First-principles data

Within rev-vdW-DF2, the SnSSe-on-SnS2 bilayer, with the SnSSe layer ordered Se-Sn-S upward, going from AbC AbC to AbC BcA stacking by sliding (registry given bottom first, anions in caps, strained to a shared lattice constant a) (remark: not checked against measurements; sensitive to the choice of valence shells) is found to have an interlayer binding energy, AbC AbC stacking of 17.70 meV Å⁻², a sliding barrier relative to AbC AbC stacking of 28.13 meV per unit cell, a ΔEb/A for sliding out of AbC AbC stacking of 2.353 meV Å⁻², an interlayer sliding barrier out of the AbC BcA stacking of 8.14 meV per unit cell and a max. interlayer shear stress τ_max leaving AbC AbC stacking order of 463 MPa.